DFT results

| Formula | System | Method | Remark | Average effective coordination number of Ce | Average length of the bonds formed by cerium [Å] | Mean net atomic charge of Ce from Bader analysis [e] | Average bond vector change in regions remote from the dopants [Å] |
|---|---|---|---|---|---|---|---|
| freestanding Hf0.5Zr0.5O2 membrane with (001) faces and 6 cation layers, derived from the polar oIII polymorph (Pca2_1) | polar axis c, Hf and Zr in alternate planes, 1×2 cell, with 2 × (OH⁻ added on the positive face and H⁺ added on the negative face), doped with 1 Ce for Hf per 53 Å² cell, dopants in the outermost cation layer at the polarization's negative face | r2SCAN+rVV10 | not checked against measurements | 5.6 | 2.267 | 2.37 | 0.01 |